When an ultrathin sheet of MoS2 is calculated with MS2, the computed smallest direct gap is 1.796 eV.

We ran GW (G₀W₀@PBE) on lithium niobite (NbLiO2) and found that its computed smallest direct gap is 2.443 eV.